Computed values

formula & system & method & remark & fragmentation energy at 0 K [eV] \\
\hline
gas-phase fragmentation of VCl3(SH)⁺ to Cl⁺ and neutral VCl2(SH) & - & ωB97M-V//ωB97X-D3(BJ) & not checked against measurements; unsure, as CCSD(T) disagrees & 6.71 \\
GeBr3⁻ + Cl dissociation channel of isolated GeClBr3⁻ & - & ωB97M-V//ωB97X-D3(BJ) & not checked against measurements & 2.00 \\
gas-phase dissociation C2F5CH2OH⁻ (in loosely held pieces) → CF3CF2CH2 + OH⁻ & parent molecule: 2,2,3,3,3-pentafluoro-1-propanol & ωB97M-V//ωB97X-D3(BJ) & not checked against measurements & 2.51 \\
gas-phase fragmentation of RuCl2Br2⁺ to Cl⁺ and neutral RuClBr2 & - & ωB97M-V//ωB97X-D3(BJ) & not checked against measurements & 5.91 \\
the gas-phase dissociation HC3N⁺ → NCCC + H⁺ & parent molecule: cyanoacetylene & ωB97M-V//ωB97X-D3(BJ) & not checked against measurements & 7.99 \\
gas-phase dissociation SnH(OMe)2⁺ → Sn(OMe)2 + H⁺ & - & ωB97M-V//ωB97X-D3(BJ) & not checked against measurements & 7.01 \\
gas-phase dissociation RhCp(NMe3)⁻ → Rh(NMe3) + Cp⁻ & - & ωB97M-V//ωB97X-D3(BJ) & not checked against measurements; a ground state's spin is unsure; the ion is at best metastable; a dipole-bound anion wouldn't show in this basis & 1.50 \\
gas-phase dissociation [(AlBr3)2]⁻ (rearranged) → AlBr3⁻ + AlBr3 & - & ωB97M-V//ωB97X-D3(BJ) & not checked against measurements & 1.46 \\
gas-phase dissociation Ge(OH)(OiPr)⁻ → Ge(OiPr) + OH⁻ & - & ωB97M-V//ωB97X-D3(BJ) & not checked against measurements & 2.94 \\
loss of PF3 from gas-phase Mo(PF3)2⁺ to form Mo(PF3)⁺ & - & ωB97M-V//ωB97X-D3(BJ) & not checked against measurements; a ground state's spin is unsure & 0.86 \\
gas-phase fragmentation of NbO2⁺ to O⁺ and neutral NbO & - & ωB97M-V//ωB97X-D3(BJ) & not checked against measurements & 12.41 \\
the gas-phase dissociation CuCp(C2Me2)⁻ → Cu(C2Me2)⁻ (as loosely held pieces) + Cp & C2Me2: 2-butyne & ωB97M-V//ωB97X-D3(BJ) & not checked against measurements; the ion is at best metastable; a dipole-bound anion wouldn't show in this basis & 2.64 \\
gas-phase dissociation Se(OH)(OEt)⁺ → Se(OH) + OEt⁺ (rearranged) & - & ωB97M-V//ωB97X-D3(BJ) & not checked against measurements & 0.31 \\
gas-phase dissociation GeMe2I2⁺ (rearranged) → GeMe2I + I⁺ & - & ωB97M-V//ωB97X-D3(BJ) & not checked against measurements & 4.43 \\
gas-phase dissociation IMe⁺ → C4H5N2 (SMILES C[N+]1=[C-][N]C=C1) + CH3⁺ & parent molecule: 1,3-dimethylimidazol-2-ylidene & ωB97M-V//ωB97X-D3(BJ) & not checked against measurements & 5.22 \\
the gas-phase dissociation 1,3,5-C6H3F3⁻ → C6H2F3 (SMILES Fc1[c]c(F)cc(F)c1) + H⁻ & parent molecule: 1,3,5-trifluorobenzene & ωB97M-V//ωB97X-D3(BJ) & not checked against measurements; the ion is at best metastable & 3.76 \\
the gas-phase dissociation Ti(vinyl)(OMe)3⁺ → Ti(vinyl)(OMe)2⁺ (rearranged) + OCH3 & - & ωB97M-V//ωB97X-D3(BJ) & not checked against measurements & 2.47 \\
gas-phase dissociation Ga(CH2Ph)Cl2⁻ → GaCl2⁻ + CH2Ph & - & ωB97M-V//ωB97X-D3(BJ) & not checked against measurements & 0.95 \\
the gas-phase dissociation ReO2(OMe)⁺ → ReO2 + OCH3⁺ (rearranged) & - & ωB97M-V//ωB97X-D3(BJ) & not checked against measurements & 2.83 \\
gas-phase dissociation YCl3(OMe2)⁺ → YCl2(OMe2)⁺ + Cl & - & ωB97M-V//ωB97X-D3(BJ) & not checked against measurements & 1.24 \\
RuI2(CO) + CO⁺ product channel in the gas-phase dissociation of RuI2(CO)2⁺ & - & ωB97M-V//ωB97X-D3(BJ) & not checked against measurements & 7.23 \\
SnF3(OH)⁻(g) → SnF3(g) + OH⁻(g) & - & ωB97M-V//ωB97X-D3(BJ) & not checked against measurements & 4.00 \\
gas-phase dissociation NiCp(OH)⁻ → NiCp⁻ + OH & - & ωB97M-V//ωB97X-D3(BJ) & not checked against measurements; the double hybrid and the other functionals disagree; a ground state's spin is unsure & 4.39 \\
the gas-phase dissociation (CH2SiH3)2⁺ → SiH3CHCH2SiH3 + H⁺ & parent molecule: 1,4-disilabutane & ωB97M-V//ωB97X-D3(BJ) & not checked against measurements & 8.36 \\